We ran r²SCAN on Cr5Se7Cl (R3m) and found that its density is 5.15 g/cm³, its energy above competing phases is 53 meV/atom, its cohesive energy is 3.66 eV/atom and its states at Fermi level is 0.23 per eV per atom.
When Na<sub>2</sub>SiSe<sub>3</sub> (No. 36) is calculated with r²SCAN, the formation energy is -0.98 eV/atom.